Calculated properties

AuGaO3 (gold gallium oxide) (Cc), (0 1 0) facet, film thickness 18.8 Å by PBEsol → surface formation energy 0.65 J/m²
ZnS (P3m1), In substituting for Zn, 1 in 18 by LDA (remark: doubtful) → total spin moment ms of the cell 0.333 μ_B, highest spin magnetic moment among all atomic sites 0.142 μ_B
bcc Fe (Im-3m), (001) surface, 7.0 Å film by PBE → work function 3.54 eV; vs observed: work function 4.68 eV (bcc, single crystal, (001) face)
InScO3 (indium scandium oxide) (P3m1), (11-20) facet, film thickness 11.8 Å by PBEsol → ionization potential 5.23 eV
Ge2PBr (Pmn21), sheet, 2 layers by rev-vdW-DF2 → average nearest-neighbour interatomic distance 2.499 Å, z_max − z_min of the atomic positions 19.65 Å, average layer-to-layer distance 11.05 Å
Al2SiO5 (Pnnm) by r2SCAN → calculated width of the largest electronic gap close to EF 5.657 eV, calculated energy gap between occupied and unoccupied states 5.657 eV; vs observed: band gap 9.2 eV (andalusite, 300 K, normal-incidence specular reflectance)
YScInN3 (P3m1), Pb substituting for In, 1 in 4 by LDA (remark: doubtful: the moment doesn't fit the electron count, so bands are partly filled on this k-mesh) → total spin moment ms of the cell 0.521 μ_B, highest spin magnetic moment among all atomic sites 0.101 μ_B
In2AlGaO6 (R3) by rSCAN (remark: doubtful: it includes the strain energy of another functional's geometry) → E_mix (ref. InGaO3 and InAlO3, both R3c) 2.949 meV per atom
vacancy-ordered double perovskite cesium hexachloromolybdate(IV), (1 1 1) facet, film thickness 12.2 Å by PBE → magnetic moment per atom 0.22 μB per atom
Na2CaOF2 (P4/mmm), neutral vacancy on the Na sublattice, relative to the pure elements, supercell of 24 atoms by MACE-MPA-0 (machine-learned potential) → energy of formation 2.23 eV
ordered In0.25Ga0.25Al0.5As0.5Sb0.5 (Pm) by RPBE → mean atomic volume 29.1 A^3/atom
Pt2Pd3 intermetallic (Immm), (1 1 0) facet, film thickness 9.1 Å by LDA (VWN) (remark: doubtful: it includes the strain energy of another functional's geometry) → surface formation energy 2.01 J/m²
CuAgBr2 (P-4m2), neutral Br vacancy, 32-atom cell, from the pure elements by r²SCAN+D3(BJ)-ATM → energy of formation 2.25 eV
ordered Ga0.4Al0.6As, (100) slab, approx. thickness: 8 Å, orientation: {110} (parent cubic basis) by PBE0@PBE → calculated direct gap Eg,dir 2.443 eV
alpha-cristobalite silica by PBEsol → heat of formation -2.77 eV atom⁻¹; vs observed: formation enthalpy -909 kJ/mol (α-cristobalite, 298 K)
GaAl5N6 (gallium aluminum nitride) (P31m) by HSE06@PBE → calculated band gap Eg 4.95 eV